First-principles data

Within r2SCAN+rVV10, PuThCs2S4 (space group P2/m, monoclinic) is found to have a Th-site V_zz of 15.7 ×10²¹ V/m², a Th quadrupolar asymmetry parameter η_Q of 0.61, a size of the Th NMR quadrupolar coupling C_Q of 1179 MHz and a highest Th NQR frequency of 332 MHz. Within r2SCAN+rVV10, C2PCl9 (space group R-3m, rhombohedral) is found to have an energy above the convex hull of 136 meV per atom, an E_coh of 2.97 eV/atom and a ρ of 2.34 g/cm3. Within r2SCAN, Rh7Ti4Si6 (space group Im-3m, cubic) is found to have an electronic DOS at the Fermi energy of 0.34 per eV per atom. C10H12N6O2 (space group P21/c, monoclinic) was studied in r2SCAN + spin-orbit coupling, where its spin-orbit-induced spin splitting in the valence band equals 0.00 meV, its valence-band spin-splitting constant equals 0.00 eV Å, its spin splitting of the conduction band equals 0.00 meV and its CB spin-splitting coefficient α equals 0.00 eV Å. Within HSE06, PrCeH2Cl4 (space group P-6m2, hexagonal) (remark: 4f levels left out) is found to have a calculated VBM–CBM gap of 4.3 eV. Within r2SCAN+rVV10, C20H32Cl2CuN4O12 (space group P-1, triclinic) is found to have an opposite-spin valence band edge below the VBM of 0.12 eV and an energy separation between the spin-up and spin-down conduction band minima of 0.36 eV. Li2VPN4 (space group I-4) was studied in r2SCAN shifted to the HSE06 gap, where its RI (long-wavelength limit) equals 2.40, its clamped-ion dielectric permittivity ε(∞) equals 5.74, its index of refraction at 589 nm equals 2.53, its Δn (long-wavelength limit) equals 0.080, its birefringence at a wavelength of 589 nm equals 0.085 and its Abbe number V_d equals 14. Within r2SCAN+rVV10, Tl2PtI5 (space group Fmmm) is found to have a 450 nm reflectance of 22 %, a 550 nm reflectance of 20 %, a 633 nm reflectance of 23 % and a 650 nm reflectance of 23 %.